Calculated properties

[r²SCAN] Al1 Cr5 (space group P4/mmm, no. 123), (110) surface, 8.1 Å thick (remark: doubtful): average nearest-neighbor distance ⟨dNN⟩ = 2.552 angstrom, extent of the slab's atomic coordinates along the surface normal = 6.588 angstrom, min. internuclear distance = 2.525 angstrom
[r²SCAN] MgPt2In (space group I4/mmm), (100) surface, 4.2 Å film: average nearest-neighbor distance ⟨dNN⟩ = 2.666 angstrom, extent of the slab's atomic coordinates along the surface normal = 2.731 angstrom, min. internuclear distance = 2.644 angstrom